Simulation summary

substitutional Ga on the Si site at the C49-TiSi2(010)/Si(001) interface (1.69×10¹⁴ atoms/cm²) was studied in DFT-HSE06 (remark: a nearly equal site gives another shift; an idealized interface; the same calculation in r2SCAN failed its lab check), where its n-SBH shift relative to the undoped interface equals 0.22 eV.
La in place of Ni at the interface of NiSi(100) on Si(111) (1.3×10¹⁴ per cm²) was studied in DFT-r2SCAN (remark: another sort of site lies lower; an idealized interface; this method failed its lab check), where its n-SBH shift relative to the undoped interface equals -0.04 eV.
C on the shared Ge/Si sublattice at the interface of Ti5Si3(0001) with Si0.5Ge0.5(111) (1.88×10¹⁴ atoms/cm²) was studied in DFT-HSE06 (remark: another sort of site lies lower; a lone dopant may differ; an idealized interface; the same calculation in r2SCAN failed its lab check), where its n-SBH shift relative to the undoped interface equals -0.09 eV.
Within DFT-r2SCAN, N in place of Si at the interface of Ti5Si3(10-11) on Si(001) (1.69×10¹⁴ per cm²) (remark: another sort of site lies lower; an idealized interface; this method failed its lab check) is found to have an n-SBH shift relative to the undoped interface of -0.01 eV.
Within DFT-r2SCAN, Ge_Si substitutional impurity at the CoSi2(111)∥Si(111) interface, type-A orientation (1.95×10¹⁴ atoms/cm²) (remark: an idealized interface; this method failed its lab check) is found to have an n-SBH shift relative to the undoped interface of 0.00 eV.
Within DFT-HSE06, C_As at the Au(001)/GaAs(001) interface (1.56×10¹⁴ atoms/cm²) (remark: a coarse k-mesh; an idealized interface; the same calculation in r2SCAN failed its lab check on Si and Ge) is found to have an n-SBH shift relative to the undoped interface of 0.15 eV.
S_Si at the CoSi2/Si(001) interface with 0.5 ML Co (1.69×10¹⁴ atoms/cm²) was studied in DFT-r2SCAN (remark: another sort of site lies lower; a lone dopant may differ; an idealized interface; this method failed its lab check), where its n-SBH shift relative to the undoped interface equals -0.03 eV.
Within DFT-r2SCAN, Sb in place of Si at the interface of CoSi2(111) on Si(111), type B (0.65×10¹⁴ per cm²) (remark: an idealized interface; this method failed its lab check) is found to have an n-SBH shift relative to the undoped interface of -0.13 eV.